First-principles data

Q: What does r²SCAN give for V2CoPt3 [Cmmm, no. 65]?
A: The shear modulus G is 116 GPa, the Young's modulus of elasticity is 295 GPa, the transverse contraction ratio is 0.27, the density is 14.7 g/cm3, the K is 215 GPa and the A^U is 0.91.

Q: What does r2SCAN+rVV10 give for La3AuO [Pnma, no. 62]?
A: The mean Bader atomic volume of lanthanum is 25.5 Å^3, the mean Bader atomic volume of gold is 35.3 Å^3 and the mean Bader atomic volume of oxygen is 13.6 Å^3.